Calculated properties

[PBEsol, on the structure from r2SCAN] KZnH₃ (R3m): PBEsol high-frequency dielectric constant = 3.45
[PBEsol, on the structure from rev-vdW-DF2] BiSb₃O₆ (P1): PBEsol high-frequency dielectric constant = 5.4
[PBEsol, on the structure from r2SCAN+rVV10] Sr₂SnSe₃ (Imm2): PBEsol high-frequency dielectric constant = 8
[PBEsol, on the structure from HSE06] Na₃(N₃)₂F (P3̄m1): PBEsol high-frequency dielectric constant = 2.2
[PBEsol, on the structure from r2SCAN+D4] As₂Te₂Se (R3̄m): PBEsol high-frequency dielectric constant = 37.14
[PBEsol, on the structure from HSE06] Na₂TiTeO₆ (R3): PBEsol high-frequency dielectric constant = 3.79
[PBEsol, on the structure from r2SCAN] SrC₄O₄ (I4̄m2): PBEsol high-frequency dielectric constant = 3.04
[PBEsol, on the structure from r2SCAN] BiPaO₄ (I4₁/amd): PBEsol high-frequency dielectric constant = 7.08